DFT results

HSE06 on r2SCAN geometries gives an In atom (bonded to 5 O at 2.02 to 2.22 Å) in a-InGaZnO4 (low density, 4.75 g/cc) (quenched structure 7, no defects) (remark: such values missed their lab check, which had only other elements; a learned potential made the glass) a quadrupole coupling C_Q of ¹¹⁵In of -225 MHz.